compound	case	functional	remark	C 1s BE (vs. E_vac of the adsorbate-free surface, one-point calibration to experiment) [eV]
am-SiO2 with a surface OH concentration of 4.1 per nm²	C atom (in C4H12N, which has no bond to the surface; bonded to 3 H and C; one of 3 alike) of reacted tBuNH2 (turned into C4H12N (with H from the slab, with no bond to the surface)), areal coverage of 0.69 per square nanometer	HSE06 ΔSCF on r2SCAN+rVV10 geometries	its lab check passed, but had no case like this; one small patch, and a learned potential made the glass; the surface is metastable, as it has a lower form; other products may be lower	290.78